DFT results

Q: What does HSE give for the Si_Hf-O_i complex in o-HfO2 (Pca2_1) (charge +1, spin 1/2, about C1 symmetry, nucleus: Hf with 7 O at 2.02 to 2.26 Å, 3.11 Å from the atom with the most spin) (remark: the electron may be partly the host's own)?
A: The spin-up minus spin-down electron count in the atom's Voronoi cell is 0.009 electrons, the PAW-sphere p spin population of the atom is 0.002 electrons and the atomic d spin population ρ_d (PAW sphere) is 0.005 electrons.